First-principles data

WC run on Be4TeO3 in P-43m (remark: doubtful: it includes the strain energy of another functional's geometry) finished: energy of mixing from BeTe and BeO in the F-43m structure = 708.9 meV/atom
RPA@r²SCAN run on Be2TeO in P-4m2 (remark: doubtful: the cell and its end members may not have kept one structure) finished: energy of mixing from BeTe and BeO in the F-43m structure = 759.5 meV/atom